First-principles data

rhombohedral YMn2In [R3m] was studied in PBEsol (remark: doubtful), where its density ρ equals 6.732 g/cm³, its mean nearest-neighbour (NN) spacing equals 2.594 Å, its cell parameter a equals 4.051 Å, its lattice constant c equals 16.33 Å and its mean distance d_avg of the 6 nearest atoms from the In site equals 2.717 Å.
Within r²SCAN, tetragonal Pb3Sn2SeTe4 [I4mm] (uniaxial [100] strain of +1.2%) is found to have a calculated band-gap energy of 0.32 eV.